First-principles data

The neutral germanium vacancy (site 7 of 8) in CGe8Sn5 in Cm (42 atoms per supercell) was studied in DFT-LDA, where its calculated gap between filled and empty levels equals 0.000 eV.

Within DFT-LDA, Al3As7Ga3In in R3m is found to have a calculated gap between filled and empty levels of 0.098 eV.

Within HSE06 hybrid DFT, a neutral Br vacancy in Cs2NaFeBr6 in I4/mmm (30-atom cell) (remark: not the ground state) is found to have a calculated gap between filled and empty levels of 0.747 eV, a net spin moment of the cell of 14 μB and a largest spin moment on one atom of 4.120 μB.

Within r2SCAN0, thallium-site zinc (site 2 of 2) in LaScSe4Tl2 in P2/m (1 in every 8 substituted) is found to have a calculated gap between filled and empty levels of 1.605 eV, a net spin moment of the cell of 1 μB and a largest spin moment on one atom of 0.269 μB.

Within r2SCAN meta-GGA, nitrogen-site carbon (site 2 of 6) in AlGa2N3 in P3m1 (with 16.7% carbon) is found to have a calculated gap between filled and empty levels of 0.000 eV.

rock-salt SnSe in Fm-3m was studied in HSE06 hybrid DFT (remark: doubtful: the k-points may have missed a band edge, or a crossing of bands), where its calculated gap between filled and empty levels equals 0.069 eV.

Pb3S2Se3Sn2 in R3m was studied in DFT (PBEsol), where its calculated gap between filled and empty levels equals 0.000 eV.

Within HSE06 hybrid DFT, indium-site silicon (site 1 of 3) in As8B2Ga3In3 in Pm (1 in every 6 substituted) is found to have a calculated gap between filled and empty levels of 0.000 eV.

Selenium-site bismuth in BeSeTeZn in R3m (1 in every 7 substituted) was studied in MS2 (remark: doubtful: the k-points may have missed a band edge, or a crossing of bands), where its calculated gap between filled and empty levels equals 0.125 eV.

The neutral nitrogen vacancy (site 2 of 6) in Al3Ga2N6Sc in P3m1 (36 atoms per supercell) was studied in DD-r2SCANH, where its calculated gap between filled and empty levels equals 1.655 eV, its net spin moment of the cell equals 1 μB and its largest spin moment on one atom equals 0.151 μB.

A neutral phosphorus antisite on the indium site in Ga3InP2Sb2 in P-4m2 (32 atoms per supercell) was studied in r2SCAN meta-GGA, where its calculated gap between filled and empty levels equals 0.000 eV.

Within HISS, YPdAs in P31m is found to have a calculated gap between filled and empty levels of 0.127 eV.

Sulfur-site selenium in Cd2Hg2STe3 in R3m (1 in every 4 substituted) was studied in DFT-LDA, where its calculated gap between filled and empty levels equals 0.000 eV.

Co substituting for Pb in alpha-PbO2 in Pbcn (1 in 8) was studied in r2SCAN+rVV10, where its calculated gap between filled and empty levels equals 0.000 eV.

Within DD-r2SCANH, tantalum-site molybdenum in B-ditantalum pentoxide in C2/c (with 12.5% molybdenum) is found to have a calculated gap between filled and empty levels of 2.466 eV, a net spin moment of the cell of 1 μB and a largest spin moment on one atom of 0.845 μB.

Manganese-site vanadium in Al9Mn3Si in P63/mmc (1 in every 6 substituted) was studied in DFT (PBEsol) (remark: doubtful: the moment doesn't fit the electron count, so bands are partly filled on this k-mesh), where its calculated gap between filled and empty levels equals 0.000 eV.